Crystal & Symmetry & Method & Result \\
\hline
Ni3MoO6 & R3 & r²SCAN+U & site magnetic moment (max.) 1.65 μB; J_s 0.00 T; energy change from FM to the most stable non-FM ordering -8 meV per magnetic atom \\
ScNi3 & Cmcm & r2SCAN meta-GGA & site magnetic moment (max.) 0.57 μB; J_s 0.15 T; absolute spin polarisation at the Fermi level 32 %; energy change from FM to the most stable non-FM ordering 18 meV per magnetic atom \\
LaCo2AsN & Cmcm & r2SCAN meta-GGA & site magnetic moment (max.) 1.43 μB; J_s 0.00 T; absolute spin polarisation at the Fermi level 0.00 %; energy change from FM to the most stable non-FM ordering -20 meV per magnetic atom \\
MnFeNi4Rh2 & I4/mmm & r2SCAN meta-GGA & site magnetic moment (max.) 3.60 μB; J_s 1.34 T; absolute spin polarisation at the Fermi level 21 %; energy change from FM to the most stable non-FM ordering 76 meV per magnetic atom \\